First-principles data

Formula; Symmetry; Case; Theory; Result
monoclinic MgHgS2; Cm, #8; 300 K; r2SCAN meta-GGA; "v_median of heat carriers along the axis of smallest κ 0.91 km/s; median τ of heat-carrying phonons along the direction of lowest κ 9.3 ps"
monoclinic MnCrF5; C2/c, #15; 300 K; r2SCAN+U; "median speed of the phonons responsible for heat conduction along the easiest heat-flow direction 2.9 km/s; median τ of heat-carrying phonons along the κ_max direction 0.62 ps"